First-principles data

We ran DFT (r2SCAN) on CaAuP [P63/mmc] (wavelength: 827, thickness: 10) and found that its reflectance at 827 nm is 36 %, its −ε1/ε2 at 827 nm is 0.00, its lightness in CIE L*a*b* colour space is 74, its a* value is -1, its b* is 5 and its C*ab is 5.